Simulation summary

Si-decorated Σ5 (210)[001] symmetric tilt GB in face-centred cubic Ir, 1.21 solute atoms per nm² by RPBE (remark: the same calculation in r2SCAN missed its lab check) => minimum segregation energy over all sites, relative to the most stable bulk Ir site (negative if bound) -1.21 eV